DFT (PBEsol) predicts that Sn2SeS (Pm) has a median optical transition energy of 2.186 eV.
r2SCAN meta-GGA predicts that the (100) surface of Sc4TiO4Se4 (C2/m) (6.6 Å film) has a work function of 3.74 eV.
PET-OMAD-S (machine-learned potential) predicts that the Sb_Bi defect (site 2 of 2) in BaBiO3 (barium bismuth oxide) (P-1) (1 out of 6) has a substitution energy E_sub of -2.00 eV.
r2SCAN+D4 predicts that CdZn2SSe2 (I-4m2) has a computed energy band gap of 1.65 eV.
HSE06 hybrid DFT predicts that the Bi_Po defect in La2S2Po (P-3m1) (1 out of 6) (remark: doubtful: a hybrid seldom loses a moment, so this one has probably kept a false state from its start) has a computed maximum gap around the Fermi energy of 1.721 eV, a computed occupied-unoccupied gap of 0.000 eV, a total spin magnetic moment of the cell of 0.000 Bohr magnetons and a maximum local spin moment of 0.000 Bohr magnetons.
DFT (PBEsol) gives the (10-11) surface of IrCo (R-3m) (9.1 Å film) an electronic density of states near the Fermi level (within about 0.2 eV) of 1.290 states/eV per atom, a spin polarisation in the vicinity of the Fermi level of -22.72 % and a maximum local spin moment of 1.725 Bohr magnetons.
PET-OMat-S (machine-learned potential) predicts that the (11-20) surface of Pt3Ni4 (R3m) (4.0 Å film) has a surface formation energy of 2.10 J/m2.
HSE06 hybrid DFT gives Bi substituting for Nb in D022 NbAl3 (I4/mmm) (1 in 9) a substitution energy E_sub of 6.32 eV.
DFT (PBEsol) gives RhIrHf2As2 (P-4m2) a bulk elastic modulus of 172 GPa.
HSE06 hybrid DFT gives AgBaSb (P6_3/mmc) a computed maximum gap around the Fermi energy of 0.541 eV and a computed occupied-unoccupied gap of 0.541 eV.
HSE06 hybrid DFT gives a (11-20)-oriented surface of SrGeF6 (strontium hexafluorogermanate) (R-3m) (film thickness 3.6 Å) a computed energy band gap of 8.38 eV.
MGGAC predicts that the (001) surface of NbNi4 (Imma) (18.3 Å film) has a work function of 4.86 eV.
DFT (PBEsol) gives Bi2RhCa(100) (P4/nmm) (film thickness 9.0 Å) an electronic density of states near the Fermi level (within about 0.2 eV) of 0.328 states/eV per atom.
HSE06 hybrid DFT gives AlSc2Y3N6 (C2/m) a computed maximum gap around the Fermi energy of 1.196 eV and a computed occupied-unoccupied gap of 1.196 eV.
WC gives HgCd2Mg2Te5(100) (Imm2) (film thickness 4.6 Å) an electron affinity χ of 3.28 eV.
rVV10 gives a 2D form of CoAsO4 (C2/m) (1L) an electron affinity χ of 6.09 eV.
DFT (PBEsol) gives Te substituting for S (site 4 of 4) in In3GaS4 (Pm) (1 in 16) (remark: doubtful: it relaxed to a cell whose proportions differ from the given one's by over 8%) a substitution energy E_sub of 0.98 eV.
WC gives MoN (molybdenum mononitride) (P6_3/mmc) an electronic density of states near the Fermi level (within about 0.4 eV) of 0.419 states/eV per atom.
SevenNet-0 (machine-learned potential) gives RuTlF6 (R-3m) a lowest optical-branch frequency at the BZ center (negative for an imaginary mode) of -51.16 cm^-1.
rVV10 predicts that As substituting for Se (site 1 of 4) in VSe2 (P-6m2) (1 in 24) has an electronic density of states near the Fermi level (within about 0.4 eV) of 0.487 states/eV per atom, a spin polarisation in the vicinity of the Fermi level of -39.58 %, a total spin magnetic moment of the cell of 10.14 Bohr magnetons and a maximum local spin moment of 0.916 Bohr magnetons.
HSE06 hybrid DFT gives C substituting for As in BaPdAsO5 (C2/c) (1 in 4) a computed occupied-unoccupied gap of 1.441 eV and a maximum local spin moment of 0.489 Bohr magnetons.
DFT (PBEsol) predicts that Br substituting for S (site 3 of 6) in Hg2Zn2S3Te (Pm) (1 in 12) has a substitution energy E_sub of 0.33 eV.
HSE06 hybrid DFT predicts that the (101) surface of VMo4GeSi2 (I4/mcm) (8.6 Å film) has an electronic density of states near the Fermi level (within about 0.2 eV) of 0.483 states/eV per atom.
r2SCAN meta-GGA predicts that Ga3RhY2(10-10) (P6_3/mmc) (film thickness 14.2 Å) has a work function of 3.06 eV.